Computed values

Calculations on InAlTe₂ (space group P-6m2) with rev-vdW-DF2 yield a bulk elastic modulus of 23 GPa. With MACE-MPA-0 (machine-learned potential), we obtain for TlInHfZrO₆ (space group Cm) a bulk elastic modulus of 44 GPa. With PET-OMat-S (machine-learned potential), we obtain for γ′-TiNi₃ a bulk elastic modulus of 194 GPa. With DFT (PBEsol), we obtain for Ba2SrPbF4Cl2I2 (space group Pm) a bulk elastic modulus of 31 GPa.